First-principles data

AlOF in #63 was studied in r2SCAN, where its theoretical density equals 3.31 g/cm³, its E_hull (compound itself excluded from the hull) equals 91 meV/atom and its cohesive energy per atom equals 5.90 eV per atom. Within r²SCAN, from the optical spectrum, Ti2LiO4 spinel is found to have a Drude plasma frequency of 2.20 eV.